Simulation summary

Calculations on PrScOS₂ (P4/nmm, No. 129) with GGA-PBEsol yield a density of states within about 0.2 eV of the Fermi energy of 1.553 states/eV per atom, a spin polarization ratio near the Fermi energy of 93.42 % and a maximum spin magnetic moment on a single atom of 1.703 μ_B.
With GGA-PBEsol, we obtain for ZrNb₃Si₂ (Fmm2, No. 42) (-1% (010) biaxial strain) a density of states within about 0.2 eV of the Fermi energy of 0.658 states/eV per atom, an E_strained − E_unstrained of 3.866 meV/atom and an average of the two in-plane principal stresses (tension taken as positive) of -3.659 GPa.
With GGA-PBEsol, we obtain for Y₂TiPd₆ (P6/mmm, No. 191) (remark: doubtful) a density of states within about 0.2 eV of the Fermi energy of 0.842 states/eV per atom and a maximum spin magnetic moment on a single atom of 0.652 μ_B.
Calculations on Ca₂Ir₃As₄ (P4mm, No. 99) (ε = +1.5% along [001], all other strain components zero) with TM (remark: doubtful) yield a density of states within about 0.2 eV of the Fermi energy of 0.407 states/eV per atom.